Crystal  Symmetry  Case  Theory  Result
ordered Si2.5Sn1.5C  Cm  -  BEEF-vdW  DOS within ~0.2 eV of EF 0.198 states/eV per atom
ordered LaAgAl0.5In0.5Ga2  Pmm2  -  r²SCAN  DOS within ~0.2 eV of EF 0.279 states/eV per atom; G_VRH 38.64 GPa; E_VRH 99.47 GPa; Poisson's ratio (Hill) 0.287; longitudinal wave speed cL in a polycrystal 4.277 km s⁻¹; S-wave velocity of the polycrystalline material 2.337 km s⁻¹
tin antimonide SnSb3  R-3m  -  HSEsol  DOS within ~0.2 eV of EF 0.269 states/eV per atom
Ti-Ta-W compound TiTaW4  F-43m  -  LAK  DOS within ~0.2 eV of EF 0.442 states/eV per atom
hafnium indium oxide Hf3InO  Cmcm  under biaxial strain of -3% in the (001) plane  PBEsol  DOS within ~0.2 eV of EF 0.439 states/eV per atom; strain energy Es 30.29 meV per atom; average in-plane stress (tensile positive) -10.10 GPa
Hf-Ga compound Hf3Ga2  P4/mbm  under biaxial strain of +1% in the (001) plane  optB88-vdW  DOS within ~0.2 eV of EF 1.064 states/eV per atom
vanadium chromium boride VCrB2  Amm2  under biaxial strain of +1.5% in the (001) plane  SCAN+rVV10  DOS within ~0.2 eV of EF 0.525 states/eV per atom; average vF 3.618 10⁵ m/s
ordered In0.5Ga1.5NAs  P3m1  -  PBEsol  DOS within ~0.2 eV of EF 0.072 states/eV per atom
Rh-Co compound Rh2Co3  Fmmm  -  PBEsol  DOS within ~0.2 eV of EF 1.635 states/eV per atom; spin polarisation in the vicinity of the Fermi level -49.38 %; largest atomic spin magnetic moment 1.793 Bohr magnetons
ordered NbMn2Ge0.5Si0.5  P4/mmm  -  PBEsol+SOC  DOS within ~0.2 eV of EF 0.939 states/eV per atom; largest atomic spin magnetic moment 0.387 Bohr magnetons; maximum absolute site-resolved orbital moment m_orb 0.028 Bohr magnetons
Mg3CuN  Pm-3m  -  rSCAN  DOS within ~0.2 eV of EF 0.272 states/eV per atom
Nb4ZnC2As  P-6m2  under biaxial strain of +1.5% in the (0001) plane  LDA  DOS within ~0.2 eV of EF 0.340 states/eV per atom
CrB-type NbB  Cmcm  +0.75% biaxial strain in the (001) plane  r²SCAN  DOS within ~0.2 eV of EF 0.237 states/eV per atom; average vF 6.008 10⁵ m/s; strain energy Es 2.237 meV per atom; average in-plane stress (tensile positive) 4.198 GPa
L12 NbRu3  Pm-3m  +2.4% uniaxial strain along [110], other dimensions held  SCAN  DOS within ~0.2 eV of EF 1.121 states/eV per atom; average vF 4.669 10⁵ m/s
Co-Al compound Co7Al  Fm-3m  under biaxial strain of +1.6% in the (001) plane  PBEsol+SOC  DOS within ~0.2 eV of EF 1.415 states/eV per atom; largest atomic spin magnetic moment 1.586 Bohr magnetons; maximum absolute site-resolved orbital moment m_orb 0.084 Bohr magnetons
LaYSbBi  R3m  +2% uniaxial strain along [11-20], other dimensions held  HSE06  DOS within ~0.2 eV of EF 0.092 states/eV per atom; strain energy Es 4.024 meV per atom; tension-positive uniaxial stress 1.917 GPa